monoclinic HfO<sub>2</sub> [P2<sub>1</sub>/c], barium dopant on a hafnium site next to a scandium dopant on a hafnium site | HSE06 | binding energy (positive if they attract) (Ba_Hf(-2) + Sc_Hf(-1) → Ba_Hf–Sc_Hf(-3)): -0.21 eV